Simulation summary

compound  symmetry  case  method  result
AlH3  R-3c  at 600 K  r2SCAN  cutoff frequency for 50% of the phonon heat transport in 100 nm grains 188 cm⁻¹; cutoff frequency for 90% of the phonon heat transport in 100 nm grains 304 cm⁻¹
Ga₂Zr  Cmmm, orthorhombic  -  r2SCAN  axial strain ε_a (%) at a volume strain of 1% 0.31; percentage b-axis strain at 1% volumetric strain 0.38; linear strain along c (%) per 1% increase in volume 0.31